Ir(100) with adsorbed O<sub>2</sub> by detailed balance with unit sticking on RPBE//rev-vdW-DF2 (remark: the same calculation in rev-vdW-DF2 missed its lab check on binding energies) -> log10 of the desorption rate constant in s⁻¹ (200 °C) 3.2, log10 of the desorption rate constant in s⁻¹ (300 °C) 5.5, log10 of the desorption rate constant in s⁻¹ (400 °C) 7.1
CH<sub>3</sub>CH(CH<sub>3</sub>)NCCH<sub>2</sub> on Al/Cu-terminated η2-CuAl(001) (axis setting b < c < a) by detailed balance with unit sticking on optB88-vdW//rev-vdW-DF2 (remark: the same calculation in rev-vdW-DF2 missed its lab check on binding energies) -> log10 of the desorption rate constant in s⁻¹ (200 °C) -10.4, log10 of the desorption rate constant in s⁻¹ (300 °C) -5.2, log10 of the desorption rate constant in s⁻¹ (400 °C) -1.6
MeCpH* on Rh(100), MeCpH: 1-methylcyclopentadiene by detailed balance with unit sticking on optB88-vdW//rev-vdW-DF2 (remark: the same calculation in rev-vdW-DF2 missed its lab check on binding energies) -> log10 of the desorption rate constant in s⁻¹ (200 °C) -8.7, log10 of the desorption rate constant in s⁻¹ (300 °C) -4.0, log10 of the desorption rate constant in s⁻¹ (400 °C) -0.7
HBr on Si-terminated HfSi(210) (b < c < a setting) by detailed balance with unit sticking on rev-vdW-DF2 (remark: this method missed its lab check on binding energies) -> log10 of the desorption rate constant in s⁻¹ (200 °C) 8.8, log10 of the desorption rate constant in s⁻¹ (300 °C) 9.8, log10 of the desorption rate constant in s⁻¹ (400 °C) 10.4
surface-bound CH<sub>3</sub> on aluminum-terminated Ni<sub>2</sub>Al<sub>3</sub>(10-11) by detailed balance with unit sticking on r²SCAN+rVV10//rev-vdW-DF2 (remark: the same calculation in rev-vdW-DF2 missed its lab check on binding energies) -> log10 of the desorption rate constant in s⁻¹ (200 °C) -10.2, log10 of the desorption rate constant in s⁻¹ (300 °C) -5.7, log10 of the desorption rate constant in s⁻¹ (400 °C) -2.6
SiCl<sub>4</sub>* on Si-terminated ZrSi<sub>2</sub>(021) (c < a < b) by detailed balance with unit sticking on rev-vdW-DF2 (remark: this method missed its lab check on binding energies) -> log10 of the desorption rate constant in s⁻¹ (200 °C) 12.4, log10 of the desorption rate constant in s⁻¹ (300 °C) 12.9, log10 of the desorption rate constant in s⁻¹ (400 °C) 13.2
N<sub>2</sub> adsorbed on the ZrAl<sub>3</sub>(110) surface, D0₂₃ structure, Al-terminated by detailed balance with unit sticking on rev-vdW-DF2 (remark: this method missed its lab check on binding energies) -> log10 of the desorption rate constant in s⁻¹ (200 °C) 8.9, log10 of the desorption rate constant in s⁻¹ (300 °C) 10.3, log10 of the desorption rate constant in s⁻¹ (400 °C) 11.2
Al(acac)I2 adsorbed on Al/Cu-terminated θ-CuAl2(101), acac: acetylacetonate by detailed balance with unit sticking on r²SCAN+rVV10//rev-vdW-DF2 (remark: the same calculation in rev-vdW-DF2 missed its lab check on binding energies; some starts fell apart, so it may be short-lived) -> log10 of the desorption rate constant in s⁻¹ (200 °C) 6.8, log10 of the desorption rate constant in s⁻¹ (300 °C) 9.1, log10 of the desorption rate constant in s⁻¹ (400 °C) 10.6
SiF<sub>3</sub>CH<sub>3</sub> on the Si/Ti-terminated (0001) surface of Ti<sub>5</sub>Si<sub>3</sub> by detailed balance with unit sticking on optB88-vdW//rev-vdW-DF2 (remark: the same calculation in rev-vdW-DF2 missed its lab check on binding energies; the program warned about an electronic state) -> log10 of the desorption rate constant in s⁻¹ (200 °C) 2.5, log10 of the desorption rate constant in s⁻¹ (300 °C) 5.0, log10 of the desorption rate constant in s⁻¹ (400 °C) 6.7
CH<sub>3</sub>C(O)CHCCH<sub>2</sub> on the Al/Ru-terminated (110) surface of RuAl by detailed balance with unit sticking on r²SCAN+rVV10//rev-vdW-DF2 (remark: the same calculation in rev-vdW-DF2 missed its lab check on binding energies; the slab's lower magnetic state isn't used) -> log10 of the desorption rate constant in s⁻¹ (200 °C) -19.1, log10 of the desorption rate constant in s⁻¹ (300 °C) -12.4, log10 of the desorption rate constant in s⁻¹ (400 °C) -7.7
surface-bound Al(C<sub>2</sub>H<sub>5</sub>)Cl<sub>2</sub> on aluminum-terminated NiAl(100) by detailed balance with unit sticking on rev-vdW-DF2 (remark: this method missed its lab check on binding energies) -> log10 of the desorption rate constant in s⁻¹ (200 °C) -9.6, log10 of the desorption rate constant in s⁻¹ (300 °C) -4.9, log10 of the desorption rate constant in s⁻¹ (400 °C) -1.6
TaCp(CO)4 adsorbed on N-terminated ε-TaN(10-11) by detailed balance with unit sticking on rev-vdW-DF2 (remark: this method missed its lab check on binding energies) -> log10 of the desorption rate constant in s⁻¹ (200 °C) -20.4, log10 of the desorption rate constant in s⁻¹ (300 °C) -13.4, log10 of the desorption rate constant in s⁻¹ (400 °C) -8.4
Ti(N(CH3)2)2Cl2 adsorbed on Si/Ti-terminated C54-TiSi2(131) (axes a < b < c) by detailed balance with unit sticking on r²SCAN+rVV10//rev-vdW-DF2 (remark: the same calculation in rev-vdW-DF2 missed its lab check on binding energies) -> log10 of the desorption rate constant in s⁻¹ (200 °C) -15.6, log10 of the desorption rate constant in s⁻¹ (300 °C) -9.2, log10 of the desorption rate constant in s⁻¹ (400 °C) -4.7
CH3I adsorbed on Ni/Si-terminated NiSi(010) (axes b < a < c) by detailed balance with unit sticking on rev-vdW-DF2 (remark: this method missed its lab check on binding energies) -> log10 of the desorption rate constant in s⁻¹ (200 °C) 8.6, log10 of the desorption rate constant in s⁻¹ (300 °C) 9.6, log10 of the desorption rate constant in s⁻¹ (400 °C) 10.3
CH3NCH2 adsorbed on Co/Si-terminated CoSi2(110) by detailed balance with unit sticking on r²SCAN+rVV10//rev-vdW-DF2 (remark: the same calculation in rev-vdW-DF2 missed its lab check on binding energies) -> log10 of the desorption rate constant in s⁻¹ (200 °C) -3.9, log10 of the desorption rate constant in s⁻¹ (300 °C) -0.2, log10 of the desorption rate constant in s⁻¹ (400 °C) 2.4
BH2N(C(CH3)(NCH3))(CH3) adsorbed on Ru(10-11) by detailed balance with unit sticking on RPBE//rev-vdW-DF2 (remark: the same calculation in rev-vdW-DF2 missed its lab check on binding energies; a lower, chelated state may have been missed) -> log10 of the desorption rate constant in s⁻¹ (200 °C) 2.4
surface-bound SiF<sub>4</sub> on silicon-terminated Mo<sub>5</sub>Si<sub>3</sub>(110) by detailed balance with unit sticking on r²SCAN+rVV10//rev-vdW-DF2 (remark: the same calculation in rev-vdW-DF2 missed its lab check on binding energies) -> log10 of the desorption rate constant in s⁻¹ (200 °C) 12.4, log10 of the desorption rate constant in s⁻¹ (300 °C) 12.7, log10 of the desorption rate constant in s⁻¹ (400 °C) 12.9
CH3CHNH adsorbed on Pt(111) by detailed balance with unit sticking on rev-vdW-DF2 (remark: this method missed its lab check on binding energies) -> log10 of the desorption rate constant in s⁻¹ (200 °C) 3.2, log10 of the desorption rate constant in s⁻¹ (300 °C) 5.8, log10 of the desorption rate constant in s⁻¹ (400 °C) 7.6
Mo(PF<sub>3</sub>)<sub>6</sub>/β-Mo<sub>2</sub>N(001) (mixed Mo/N termination) by detailed balance with unit sticking on r²SCAN+rVV10//rev-vdW-DF2 (remark: the same calculation in rev-vdW-DF2 missed its lab check on binding energies) -> log10 of the desorption rate constant in s⁻¹ (200 °C) 8.5, log10 of the desorption rate constant in s⁻¹ (300 °C) 9.9, log10 of the desorption rate constant in s⁻¹ (400 °C) 11.0
HfCp2Cl2 adsorbed on Hf/N-terminated HfN(100) by detailed balance with unit sticking on RPBE//rev-vdW-DF2 (remark: the same calculation in rev-vdW-DF2 missed its lab check on binding energies) -> log10 of the desorption rate constant in s⁻¹ (200 °C) 11.3, log10 of the desorption rate constant in s⁻¹ (300 °C) 12.3, log10 of the desorption rate constant in s⁻¹ (400 °C) 13.0
SiHI<sub>3</sub>–MoSi<sub>2</sub>(110) adsorption system (tetragonal substrate, molybdenum/silicon surface termination) by detailed balance with unit sticking on RPBE//rev-vdW-DF2 (remark: the same calculation in rev-vdW-DF2 missed its lab check on binding energies; some starts fell apart, so it may be short-lived) -> log10 of the desorption rate constant in s⁻¹ (200 °C) 3.2, log10 of the desorption rate constant in s⁻¹ (300 °C) 5.6, log10 of the desorption rate constant in s⁻¹ (400 °C) 7.3